DFT results

When KNaC2 (Pmmn) is calculated with GGA-PBEsol, the ε_s is 7.3.
We ran r2SCAN+D3(BJ) on Y3Sc2InN6 (P2/m) (remark: doubtful: it includes the strain energy of another functional's geometry) and found that its ΔH_f is -1.71 eV/atom.
When Ba4N2HCl (R-3m) (with the lattice vectors of Sr4N2HCl) is calculated with PBE0 (remark: without LO-TO splitting), the highest phonon wavenumber at q = 0 (without LO–TO splitting) is 958 1/cm.
When orthorhombic CuGeO3 (-1.5% uniaxial deformation along [010]) is calculated with HSE06+D3(BJ) (remark: not the ground state), the magnetization M is 0.20 μ_B/atom.
When Ag5Cu (P4/mmm) is calculated with GGA-PBEsol, the mean atomic volume is 15.8 A^3/atom.
When Ni3In2Au (P6/mmm) is calculated with GGA-PBEsol, the resistivity ρ at 300 K is 16.5 μΩ-cm.
When Cs2TiF6 (P-3m1) is calculated with mBEEF, the calculated minimum vertical band gap is 5.572 eV.
When Ta2NbRu (P4/mmm) is calculated with DFT-LDA, the mean atomic volume is 16.0 A^3/atom.
We ran r2SCAN+D3(BJ)-ATM on RbIrS2 (R3m) and found that its average high-frequency dielectric constant is 7.742 and its long-wavelength index of refraction (isotropic average) is 2.783.
When K2AgTlI4 (P2/m) is calculated with PET-OMat-S (machine-learned potential), the bulk modulus B is 8 GPa.
When GeSi5 (P2/m) is calculated with GGA-PBEsol, the v_t (polycrystal) is 4.569 km s⁻¹ and the Debye temperature from elastic constants is 550.7 K.
We ran r²SCAN on SrAl4O7 (C2/c) (+1% uniaxial deformation along [010]) and found that its wavenumber of the lowest-lying optical phonon at the Brillouin zone centre (negative if imaginary) is 100.2 1/cm, its average high-frequency dielectric constant is 2.657 and its long-wavelength index of refraction (isotropic average) is 1.630. Experiment gives unstrained SrAl4O7 (C2/c) a refractive index of 1.614 (at 589 nm, least principal value).